Simulation summary

[HISS] near-interface C dangling bond (three C–Si back bonds) in polar-face 4H-SiC/SiO2 after F addition, distance from interface 2 0.9 Å, within 4H-SiC, (000-1) C-face in contact with SiO2 (remark: one site in one model; the site was built around H, so may be tight; a lower structure may be missing; not checked against measurements): binding energy (positive if bound) relative to a free F atom (charge 0 before and after) = 3.35 eV, binding energy (positive if bound) relative to a free F atom (Fermi level at the VBM of 4H-SiC) = 3.35 eV, binding energy (positive if bound) relative to a free F atom (Fermi level at mid-gap of 4H-SiC) = 3.35 eV, binding energy (positive if bound) relative to a free F atom (Fermi level at the CBM of 4H-SiC) = 1.94 eV
[CCSD(T)//ωB97X-D3(BJ)] gas-phase ion-pair formation e⁻ + MoO2Et → MoO2⁻ + C2H5⁺ + e⁻ (remark: not checked against measurements; some of this molecule's thresholds have a large triples correction): thermochemical threshold energy at 0 K = 9.18 eV
[optB88-vdW on rev-vdW-DF2 geometries] alpha-phase Al2O3 with a clean exposed (0001) plane, ordered monolayer of the phosphonic acid C4H11O3P (R-PO(OH)2 → RPO3H* + H*, R = butyl, H* on a surface anion), molecules packed at 2.56 per nm², 1 to a cell (remark: this kind of calculation missed its lab check; such changes were mostly too negative; protons moved, so the layer isn't quite the equation's product; includes a rearrangement of the surface): change in work function on coating (the step in the vacuum level, with no band bending) = -0.45 eV
[transition-state theory on r2SCAN+rVV10] clean Ru(0001), tricarbonyl(trimethylenemethane)ruthenium adsorbed on a full inhibitor layer of 2,2,6,6-tetramethyl-3,5-heptanedione (enol) (bound by Hthd → C11H19O2* + ½ H2; 1.9 per nm²), less one molecule per cell,, slab cell with a surface area of 1.57 nm² (remark: not checked against measurements; with estimated vibrations): Arrhenius activation energy of molecular desorption (250 °C) = 1.27 eV, log10 of the prefactor of molecular desorption in s⁻¹ (250 °C) = 18.2, log10 of the rate constant of molecular desorption in s⁻¹ (150 °C) = 3.1, log10 of the rate constant of molecular desorption in s⁻¹ (250 °C) = 6.0, log10 of the rate constant of molecular desorption in s⁻¹ (350 °C) = 7.9
[RPBE//r2SCAN+rVV10] fluorinated rutile SnO2(110) surface with F coverage of 9.3 nm⁻², reaction Sn* + 4 F* + 3 H2(g) → Sn vacancy + SnH3F(g) + 3 HF(g) at a top Sn atom (originally bonded to 5 O and 1 F), A = 1.29 nm² per surface cell (remark: r2SCAN+rVV10 missed its lab check on which materials etch; sensitive to the slab's thickness): overall reaction energy per atom removed = 3.48 eV
[PBE0-D3(BJ)//ωB97X-D3(BJ)] electron-induced dipolar dissociation of gaseous (CF3CO)2O into F⁻ and rearranged CF3C(O)OC(O)CF2⁺, parent molecule: trifluoroacetic anhydride (remark: not checked against measurements): thermochemical threshold energy at 0 K = 9.58 eV
[RPBE//PBE0-D3(BJ)] gas-phase reaction NbF5 → NbF4 + F (remark: not checked against measurements): reaction enthalpy at 298 K = 513.3 kJ/mol
[HSE06 on r2SCAN+rVV10 geometries] wurtzite-phase Al0.67Sc0.33N in which 2.08% vacancies on the cation sublattice are compensated by 2.08% vacancies on the nitrogen sublattice, zero external stress, single Al31Sc16N47 SQS cell, lowest-lying free (unconstrained) switching path found, 48-f.u. cell: calculated band gap (at the transition state) = 2.55 eV
[PBE0-D3(BJ)//ωB97X-D3(BJ)] gaseous Zr(NH2)(NMe2), name: amido(dimethylamido)zirconium (remark: a ground state's spin is unsure): electronic energy of the triplet relative to the singlet = -0.02 eV
[LAK on r2SCAN geometries] amorphous oxide with a metal composition of In:Ga:Zn = 2:3:1, O atom (bonded to 3 Ga at 1.89 to 1.92 Å), non-defective cell, melt-quench realization 1 (remark: such values missed their lab check; a learned potential made the glass): quadrupole coupling C_Q of ¹⁷O = 5.57 MHz
[ωB97M-V//r2SCAN+rVV10] H-terminated GaP(001)-(2×2), reaction SiH4(g) + H* → SiH3* + H2(g) (exchange with a surface group; the molecule's H atom bonds to the surface group's H atom, and the rest of the molecule stays on the surface) at a surface P atom, one H atom per surface dimer, 1.18 nm² supercell (remark: not checked against measurements): activation barrier (from the adsorbed state) = 1.86 eV, transition-state energy (relative to the separated reactants) = 1.54 eV, reverse barrier (from the adsorbed products) = 1.07 eV, overall barrier (largest rise from any state to a later one, desorption included) = 1.86 eV
[DD-RSH-CAM] ZrO2 (zirconium oxide) (space group P4_2/nmc, tetragonal), O-site B (remark: an unsure finite-size correction): transition level above valence band (+5/-3) = 5.18 eV, transition level below conduction band (+5/-3) = 1.48 eV